{"formula": "IrAsTe", "sg": "No. 198", "case": "(001)-oriented surface, 9.2 Å film", "xc": "r2SCAN+rVV10", "surface energy σ [J/m2]": 1.4}
{"formula": "TiNb7Al4C4", "sg": "P3m1", "xc": "DFT-PBEsol", "incompressibility [GPa]": 177}
{"formula": "K₃NaAg₂SbBi", "sg": "No. 6", "xc": "DFT-PBEsol", "crystal density [g/cc]": 4.442, "average nearest-neighbour interatomic distance [Å]": 3.089, "length of lattice vector a [Å]": 6.395, "b-axis lattice constant [Å]": 6.062, "c [Å]": 6.793, "angle β between the conventional lattice vectors a and c [degrees]": 102.9}
{"formula": "Ga₇P₅Sb₂", "sg": "No. 8", "case": "tin atom occupying a gallium lattice site (site 3 of 7), 1 in 21", "xc": "MACE-MPA-0 (machine-learned potential)", "substitution energy [eV]": 0.8}
{"formula": "Y₆BS₅", "sg": "No. 12", "case": "neutral sulfur self-interstitial, 36-atom cell, from the pure elements", "xc": "hybrid DFT (HSE06)", "remark": "doubtful: it includes the strain energy of another functional's geometry", "defect formation enthalpy ΔH_f [eV]": 1.1}
{"formula": "Pt₃Ag₂", "sg": "No. 166", "case": "(0001)-oriented surface, 11.7 Å film", "xc": "rev-vdW-DF2", "calculated band gap [eV]": 0.0}
{"formula": "Ta3Ru4Al", "sg": "R-3m", "case": "(11-20) surface, 10.9 Å film", "xc": "hybrid DFT (HSE06)", "near-Fermi-level density of states (DOS, window half-width ≈ 0.2 eV) [states/eV per atom]": 0.336}
{"formula": "Mn₂Au₃", "sg": "No. 69", "case": "neutral manganese monovacancy, 30-atom cell", "xc": "hybrid DFT (HSE06)", "near-Fermi-level density of states (DOS, window half-width ≈ 0.4 eV) [states/eV per atom]": 0.287, "DOS spin polarization near E_F [%]": 0.39, "total spin magnetic moment of the cell [Bohr magnetons]": 4.607, "largest local magnetic moment (spin contribution) [Bohr magnetons]": 4.492}
{"formula": "KHI₂", "sg": "No. 140", "case": "(100)-oriented surface, 11.8 Å film", "xc": "vdW-DF3-opt1", "electron affinity χ [eV]": 2.4}
{"formula": "Ca₂NCl (calcium nitride chloride)", "sg": "No. 194", "case": "(112̄0)-oriented surface, 9.0 Å film", "xc": "HISS", "calculated smallest direct gap [eV]": 2.461}
{"formula": "Sc4TeSe3", "sg": "Pmmm", "case": "neutral Se-on-Te antisite, 32-atom cell", "xc": "r2SCAN+rVV10", "near-Fermi-level density of states (DOS, window half-width ≈ 0.4 eV) [states/eV per atom]": 0.629}
{"formula": "Fe₂P₂O₇ (iron(II) pyrophosphate)", "sg": "No. 12", "case": "(010)-oriented surface, 4.0 Å film", "xc": "DFT-PBEsol", "net magnetic moment μ [μ_B/atom]": 0.7}
{"formula": "Al₃Ga₂NP₄", "sg": "No. 44", "xc": "HSE06@PBE", "calculated band gap [eV]": 1.5}
{"formula": "HfZr₃Sb₂P₂", "sg": "No. 156", "case": "sulfur atom occupying a phosphorus lattice site (next to 3 Hf and 3 Zr), 1 in 8", "xc": "r2SCAN+SOC", "remark": "doubtful: it includes the strain energy of another functional's geometry", "substitution energy [eV]": -0.1}
{"formula": "zincblende magnesium selenide", "case": "chlorine atom occupying a selenium lattice site, 1 in 27", "xc": "DFT (LDA)", "calculated largest eigenvalue gap in the neighborhood of the Fermi level [eV]": 2.305, "calculated gap between the highest occupied and lowest unoccupied levels [eV]": 0.000, "lab value": "undoped MgSe (zincblende, F-43m): band gap = 4.0 eV"}
{"formula": "Pd₂AuCu₉", "sg": "No. 123", "case": "cadmium atom occupying a copper lattice site (site 2 of 4), 1 in 36", "xc": "DFT-PBEsol", "near-Fermi-level density of states (DOS, window half-width ≈ 0.4 eV) [states/eV per atom]": 0.288}